Simulation summary

[PBEsol] ordered Mg0.25Cd0.25Zn0.5O in #156, P3m1-ordered, unlike-pair fraction 10%: heat of formation = -1.64 eV atom⁻¹